Simulation summary

When the (001) surface of Fe2CoO3 (space group I4/mmm) (6.3 Å film) is calculated with PBEsol, the E_surf is 0.73 J m-2. When Nb₂VN₃(100) (space group Pmn2₁) (slab thickness = 5.8 Å) is calculated with PBE, the E_surf is 2.77 J m-2. When AuGa(100) (space group Pnma) (slab thickness = 15.5 Å) is calculated with r2SCAN, the density of states N(E) averaged over approximately EF ± 0.2 eV is 0.311 states/eV per atom. We ran rVV10 on a sheet of 3R-MoSe2 (space group R3m) (4 layers) and found that its effective mass of electrons is 0.64 m₀. We ran HSE06@PBE on a sheet of AgBiCl₄ and found that its ionization potential (IP) is 7.38 eV. When a sheet of PbBr2 (space group P-3m1) (3 layers) is calculated with r2SCAN, the ionization potential (IP) is 7.13 eV. We ran PBEsol on InGa₄P₅(100) (space group Imm2) (slab thickness = 7.9 Å) (remark: doubtful: it includes the strain energy of another functional's geometry) and found that its E_surf is 0.81 J m-2. When the (11-20) surface of GeSi2C2Sn (space group P3m1) (7.0 Å film) is calculated with r2SCAN, the E_surf is 1.15 J m-2.